{"compound": "cubic iron(100)/tetragonal Ba3In2O6(001) stack", "method": "r2SCAN+rVV10", "remark": "this method failed a lab check: work of separation", "work of separation [J/m²]": 1.47}
{"compound": "Ba3Tl/a-ZrO2 interface", "method": "r2SCAN with HSE06 band edges", "remark": "a learned potential made the glass; doubtful", "hole barrier [eV]": 4.382}
{"compound": "RuAl(110) on Al2O3(0001) (corundum structure)", "method": "r2SCAN+rVV10", "spacing [Å]": 2.02}
{"compound": "hexagonal Hf5Al3N(0001)/cubic germanium telluride (111) stack", "method": "r2SCAN+rVV10", "remark": "this method failed a lab check: work of separation", "work of separation [J/m²]": 2.75}